DFT results

compound, system, theory, remark, nuclear quadrupole interaction constant C_Q(¹¹⁵In) [MHz]
amorphous InGaZnO₄ (a-InGaZnO₄), "In atom (bonded to 5 O; to 6 O without the defect; 2.38 Å from the defect) at an O vacancy (charge 0; the missing O was bonded to 1 In, 1 Ga and 2 Zn; nearest metals Ga at 1.7 Å, Zn at 1.8 Å, Zn at 2.3 Å, In at 2.4 Å and Zn at 3.2 Å)", HSE06 on r2SCAN geometries, "such values missed their lab check, which had only other elements; a learned potential made the glass", -304